DFT results

BaRu2Sb2 [I4/mmm]
functional: HSE06
min. optical phonon freq. at Γ (imag. as negative): 88.70 cm-1

Ba2YZrO6 [C2/m], +2.4% (001) biaxial strain
functional: MACE-MPA-0 (machine-learned potential)
V/N: 16.9 Å3/atom

Mg2GeO4 [Imma], constrained to the Mg2ZrO4 lattice
functional: HSE06
calculated E_gap: 3.89 eV
experiment: Mg2GeO4 (spinel, Fd-3m): optical gap 5.1 eV (film, spectroscopic ellipsometry)

Cu2AlGaTe4 [I-4]
functional: r2SCAN
m_h* (harmonic average over directions): 0.247 m_0
highest zone-center phonon frequency of the computed cell: 303.3 cm-1
mixing energy relative to CuAlTe2 and CuGaTe2 in the I-42d structure: 0.770 meV per atom

Mg2La2Pd [I4/mmm]
functional: HISS
min. optical phonon freq. at Γ (imag. as negative): 53.17 cm-1

Sc4Se4TeS [C2/m]
functional: LDA
remark: doubtful: it includes the strain energy of another functional's geometry
mixing energy relative to Sc2Se2Te and Sc2Se2S in the Immm structure: 26.15 meV per atom

Ti4CdC2P [P-6m2]
functional: PBEsol
electrical resistivity at 300 K: 29.0 uOhm cm

TaRuCu [I4mm]
functional: r2SCAN
a: 3.235 Å
cell parameter along the c axis: 8.296 Å
ρ_calc: 13.22 g/cm^3
average distance from each atom to its closest neighbor: 2.661 Å

KBaRu2O6 [Pmmm]
functional: PBEsol
V/N: 12.1 Å3/atom

Rb3NaAuICl2 [Pm]
functional: PBEsol
min. optical phonon freq. at Γ (imag. as negative): 27.88 cm-1

Co2Al2SnSi [Imma]
functional: GAM
enthalpy of formation: -0.11 eV per atom

Pd2Cl5F3 [Cm]
functional: HSE06
enthalpy of formation: -0.62 eV per atom

wurtzite MgTe
functional: r2SCAN
ε(0): 7.3
experiment: static permittivity 6.1 (β, wurtzite)

Zn4Si [I-42m]
functional: HSE06
DOS within ~0.2 eV of E_F: 0.247 states/eV per atom

NbMoSe3Te [P3m1]
functional: rVV10
V/N: 23.4 Å3/atom

AlGa2PSb2 [Cm]
functional: r2SCAN-L
DOS within ~0.4 eV of E_F: 0.054 states/eV per atom

HfTaWMo [Pmmm]
functional: LDA
remark: doubtful: it includes the strain energy of another functional's geometry
enthalpy of formation: 0.01 eV per atom

Zn2HgSe3 [I212121]
functional: HSE06
enthalpy of formation: -0.52 eV per atom

Ba2AuN [R3m]
functional: PBEsol
remark: without LO-TO splitting
ω_max(Γ): 339 cm-1

ordered CaAs0.25P2.75 [P1]
functional: HSE06
enthalpy of formation: -0.62 eV per atom

tetragonal BaO2 [I4/mmm]
functional: LDA
calculated E_gap: 2.01 eV

CaF2-type CoSi2, under uniaxial strain of -3% in the [111] direction, other dimensions fixed
functional: PBEsol
electrical resistivity at 300 K: 8.6 uOhm cm
experiment: unstrained CoSi2 (Fm-3m): resistivity 15 μΩ cm (single crystal, 298 K, high residual resistivity from defects)

Ba4Te3S [Pm-3m]
functional: PET-OMAD-S+D3(BJ) (machine-learned potential)
V/N: 37.9 Å3/atom

SiGe4C [P3m1], under 3 GPa
functional: PET-OMat-S (machine-learned potential)
min. optical phonon freq. at Γ (imag. as negative): 60.08 cm-1